Crystal & Space group & Case & Method & Electron affinity χ [eV] \\
\hline
WMoS4 & Cmm2 & sheet, 2 layers & rVV10 & 4.35 \\